Computed values

compound; symmetry; system; theory; remark; result
Sr2La2CoW2O12; R-3m, No. 166; -; HSE06 hybrid DFT; -; largest spin moment on one atom 0.967 μB
ScMnAsO; P4/nmm, No. 129; 90° spiral spin structure; DFT (PBEsol); doubtful; energy relative to the parallel start 58.03 meV per Mn atom
Au4Sn2BiSb; I-4m2; -; rMS-RPBEl; -; volume 23 Å³/atom
SiSn; P63mc, No. 186; (0001)-plane biaxial strain: +3%; r2SCAN meta-GGA; -; lowest optical phonon at the zone centre (negative if imaginary) 52.82 cm⁻¹
Hf2RuIr; Fm-3m, No. 225; -; DFT-LDA; -; "density of states within about 0.2 eV of the Fermi level 0.833 states/eV per atom; mean Fermi velocity 4.234 10⁵ m/s; elastic constant C11 213.4 GPa; elastic constant C12 240.1 GPa; elastic constant C44 83.12 GPa"
BaPd2AsSb; I4/mmm; -; r2SCAN meta-GGA; -; "lattice constant a 4.666 Å; lattice constant c 21.20 Å; density 7.872 g/cm³; mean distance to the nearest neighbour 2.816 Å; shortest distance from Sb to its first shell of neighbours 2.769 Å; longest distance from Sb to its first shell of neighbours 2.985 Å"
Si3GeC2; Cmc21; +1% uniaxial strain along [100]; SCAN+rVV10; -; hole mass (harmonic mean over directions) 0.657 m_e
C3H6O; P21/c, No. 14; at 1.5 gigapascals; rVV10; doubtful; electron effective mass 3.08 m_e
VCoGe2; P4/nmm, No. 129; (001)-plane biaxial strain: +1%; HSE06 hybrid DFT; -; "density of states within about 0.2 eV of the Fermi level 0.389 states/eV per atom; energy relative to the unstrained cell 2.570 meV/atom; mean in-plane stress, positive in tension 3.103 GPa"
Ge3Si2C; Cm, No. 8; -; GFN1-xTB (tight binding); -; volume 19 Å³/atom
AgCo7; P-6m2; -; r2SCAN meta-GGA; -; magnetic moment 1.6 μB/atom
BaAgSbO4; P-42c; -; HSE06 hybrid DFT; -; "onset of strong absorption (10 per μm) 4.320 eV; reflectance at 589 nm 7.448 %; refractive index at 589 nm 1.751; extinction coefficient at 589 nm 0.000; refractive index at 193 nm 1.918; extinction coefficient at 193 nm 0.512"